Computed values

fluorine loss from adsorbed SiF2CH3 (SiF2CH3* → SiFCH3* + F*) on the Mo/Si-terminated (110) slab of tetragonal MoSi2 by rev-vdW-DF2 → Si-F distance in the transition state (breaking bond) 2.73 Å, magnitude of the transition state's imaginary frequency (rigid slab) 41 cm-1, net Bader charge on the adsorbate in the transition state -0.78 e, zero-point correction to the forward barrier -0.04 eV